According to DSH, Ca2Ti2SnSiO10 (space group C2) (+0.75% (010) biaxial strain) has a computed lowest direct bandgap of 5.856 eV.
According to DD-r²SCANH+SOC, Ca2LaTaO6 (space group C2/m) has a computed lowest direct bandgap of 6.156 eV.